First-principles data

Formula, Symmetry, Case, Method, Remark, Result
MgCaLi2I6, #146, -, DFT-PBEsol, -, average volume per atom 32.3 Å³ per atom
monoclinic ZrO2, #14, -4.5% [001] uniaxial strain, DFT-r2SCAN, doubtful, direction-averaged hole mass m_h (harmonic mean) 1.714 m0
RuTiSrBaO6, #216, +1.5% [111] uniaxial strain, DFT-r2SCAN, -, average volume per atom 12.5 Å³ per atom
BaK2SiSe4, #121, -, PBEsol+D3, -, conduction-band effective mass 0.26 m0
NaNbSe2, P-6m2, -, DFT-HSE06, -, mass per unit volume 5.602 g cm⁻³; average nearest-neighbor distance 2.696 angstrom; unit-cell edge length a 3.528 angstrom; c lattice constant 7.531 angstrom; average Se-site bond length (3 nearest neighbors) 2.612 angstrom
Cu6MnTa, #123, -, DFT-HSE06, -, electronic DOS in a window of about ±0.2 eV centered on the Fermi energy 0.316 states/eV per atom; spin polarisation near the Fermi level 20.36 %; maximum local spin moment 4.097 Bohr magnetons
CrKF6, #148, ++− spin pattern, DFT-r2SCAN, -, computed band gap E_g 0.60 eV
Al6AgCo, #160, -, SevenNet-0 (machine-learned potential), -, "C44 23.87 GPa; ν_H 0.353; speed of sound (longitudinal, polycrystalline) 5.382 km s⁻¹; transverse elastic wave velocity in the polycrystal 2.562 km s⁻¹; Debye characteristic temperature from elastic data 341.6 K"